Computed values

Y3RuIn (Fmmm)
functional: DFT (r2SCAN)
In NQCC (absolute value): 38.4 MHz
highest nuclear quadrupole resonance frequency of indium: 6.33 MHz

Sc5HfRh4 (P4/mmm)
functional: DFT (r2SCAN)
remark: metallic, and in good metals electrons carry most of the heat
ratio of bulk to shear moduli (K/G): 2.33
longitudinal acoustic velocity: 5.09 km/s
transverse speed of sound: 2.66 km/s
mean sound speed: 2.97 km/s
T_Debye: 339 K
κ_L,min: 0.85 W/(m·K)